Computed values

GGA-PBEsol predicts that AgAlMnPt in F4̄3m has a DOS within ~0.2 eV of EF of 0.456 states/eV per atom, an average electron speed at the Fermi level of 6.305 10⁵ m/s, a spin polarization ratio near the Fermi energy of -27.21 % and a maximum local spin moment of 3.563 Bohr magnetons.
MACE-MPA-0 (machine-learned potential) predicts that Al₃CoCu₃ in R3m has an average volume per atom of 13 Å3/atom.
GGA-PBEsol predicts that GaO₄TlZn in R3m (remark: doubtful) has a harmonic average of the effective mass of holes over crystal directions of 0.577 m₀.
optB88-vdW predicts that Hf2Ge in I4/mcm has an average volume per atom of 19 Å3/atom.